Computed values

PBEsol at r2SCAN's lattice predicts that a nearest-neighbor Sc_Ga–B_Ga pair in wurtzite GaN (charge 0, Cs symmetry) has a mean distance from B to 3 N neighbours (for the defect's B) of 1.633 Å.